{"compound": "MgSn4GeO6", "system": "isolated sheet", "method": "MACE-MPA-0 (machine-learned potential)", "remark": "doubtful: the cell and its end members may not have kept one structure", "energy of mixing from MgSn5O6 and MgGe5O6 as such sheets [meV/atom]": -0.802}